Calculated properties

With r2SCAN, we obtain for Mg2Zn2SiN4 in Pbca a volume of 11.8 Å³ per atom.